Simulation summary

| formula | symmetry | functional | result |
|---|---|---|---|
| Cr1 Cs1 Se4 Sn1 | Pm | r²SCAN+rVV10 shifted to the HSE06 gap | refractive index at 589 nm (perpendicular to the ab plane) 2.68; refractive index at 589 nm (along b) 3.09; refractive index at 589 nm (along a) 3.11 |
| Li3 Np1 Se6 Ti2 | C2/m | r²SCAN | energy of formation -1.50 eV/atom |
| Ca1 Cu1 S3 Sc1 | Cmcm | r²SCAN | energy above hull 2 meV/atom; cohesive energy 4.96 eV/atom; density 3.58 g/cm³ |
| C9H10ClN3O | P-1 | r²SCAN+SOC | valence spin splitting 0.00 meV; valence spin splitting coefficient α 0.00 eV Å; conduction spin splitting 0.00 meV; conduction spin splitting coefficient α 0.00 eV Å |
| Cu5 Pd6 Pt1 | Cmmm | r²SCAN | resistivity times mean free path along worst axis 13.0 ×10⁻¹⁶ Ω m² |
| Ag1 Cu3 | C2/m | r²SCAN | absorption of a small sphere in water (400 to 700 nm) 31 μm²/μm³; absorption of a small sphere in water (700 to 1350 nm) 0.87 μm²/μm³ |
| In6 S19 Sn8 | P1 | r²SCAN | mean electron mass 0.80 m_e |
| BaAlGe3 | Fmm2 | r²SCAN | shear modulus 26.8 GPa; Young's modulus 69.7 GPa; Poisson ratio 0.30; density 5.45 g/cm³; hydrostatic bulk modulus 58.3 GPa; universal anisotropy index 0.95 |
| Cd1 Mg3 Rb1 Sb3 | Pmm2 | r²SCAN+rVV10 | elastic constant (C11) 69.9 GPa; elastic constant (C12) 9.7 GPa; elastic constant (C13) 11.6 GPa; elastic constant (C22) 64.0 GPa; elastic constant (C23) 12.5 GPa; elastic constant (C33) 38.2 GPa |
| Cu6 Si1 | R-3m | r²SCAN | width of hyperbolic range 0.00 eV; mean interband ε2 from 800 to 2500 nm 16 |
| Ba1 Cu1 La1 Si3 | Fmmm | r²SCAN | mean interband ε2 from 800 to 2500 nm 16 |
| Al1 Fe8 Y3 | R3m | r²SCAN | field gradient Vzz (Al) 0.04 ×10²¹ V/m²; field gradient's asymmetry (Al) 0.00; quadrupole coupling size (Al) 0.150 MHz; highest NQR line (Al) 0.045 MHz |
| Bi3 Ni4 Sb5 Y4 | P-4m2 | r²SCAN | reflectance (450 nm) 52 %; reflectance (550 nm) 49 %; reflectance (633 nm) 48 %; reflectance (650 nm) 50 % |
| Ni1 Zn1 Zr2 | P4/mmm | r²SCAN | interband ε2 (0.5 eV) 82; interband ε2 (0.75 eV) 47; interband ε2 (1 eV) 38; interband ε2 (1.25 eV) 32; interband ε2 (1.5 eV) 22; interband ε2 (2 eV) 18 |
| In3 Mg1 Sn2 | Cmmm | r²SCAN | electrons per atom (filled shells, In 5s) 1.4; band centre from the Fermi level (filled shells, In 5s) -4.74 eV; electrons per atom (filled shells, In 5p) 2.0; band centre from the Fermi level (filled shells, In 5p) -3.70 eV; electrons per atom (filled shells, Sn 5s) 1.6; band centre from the Fermi level (filled shells, Sn 5s) -6.59 eV |
| Cu1 In1 S4 Y2 | Cmcm | r²SCAN | shear modulus 31.2 GPa; Young's modulus 79.3 GPa; Poisson ratio 0.27; density 4.42 g/cm³; hydrostatic bulk modulus 57.3 GPa; universal anisotropy index 0.31 |